1. trigonal Ga4AlBP6 (P3m1), neutral Ga monovacancy (site 4 of 4), 48-atom simulation cell: r²SCAN mean outward shift of the defect site's first shell of neighbours -0.132 Å, largest shift of a host atom 0.154 Å
2. hexagonal Ca2TiIr3 (P6_3/mmc), Ta-for-Ti substitution, 1 out of 6: PET-OMat-S (machine-learned potential) substitution energy 0.4 eV
3. Pt5Ni3Si8 (Pm), neutral Pt vacancy (site 1 of 5), 32-atom cell, from the pure elements: HSE (remark: doubtful: it includes the strain energy of another functional's geometry) formation energy 2.4 eV
4. tetragonal Hf5Fe2Au (I4/mcm): optB86b-vdW density of states within about 0.4 eV of the Fermi level 0.885 states/eV per atom